Computed values

PBEsol (on a learned potential's structures, which DFT didn't relax again where its forces were small, with any size correction from that potential's own relaxations) gives scheelite-type BaWO4 in I41/a (ion: H, by: interstitial, directions: 1) an Em(H_i) of 0.23 eV.
r²SCAN (on a learned potential's structures, which DFT didn't relax again where its forces were small, with any size correction from that potential's own relaxations) predicts that trirutile-type MgTa2O6 (ion: H, by: interstitial, directions: 1) has an Em(H_i) of 0.78 eV.